At the HSE06 + SOC level, CuGa3P2Se2 (space group P-4m2) shows a S_undoped(900 K) of -560 μV/K.

According to HSE06 + SOC, 3R-MoSe₂ has an a-axis Seebeck coefficient αa (undoped, T = 900 K) of -64 μV/K and an intrinsic Seebeck coefficient along the c axis at 900 K of -237 μV/K.